Measurements on Sr3Ti2O7 (I4/mmm) find a band gap of 3.2 eV (layered perovskite). r²SCAN predicts that Ruddlesden–Popper Sr3Ti2O7 has a calculated bandgap of 2.35 eV.
HSE predicts that a random alloy of MoS1.872O0.128 [R3m] has a calculated bandgap of 1.43 eV.